First-principles data

- IrPTe [Pmn21]: DFT (PBEsol) (remark: doubtful: the gap is so narrow that the bands may be inverted) electron effective mass m* 0.47 m₀
- AgAuNiSn [P3m1, No. 156], under 10 GPa pressure: AM05 N(E) within ~0.2 eV of EF 0.378 states/eV per atom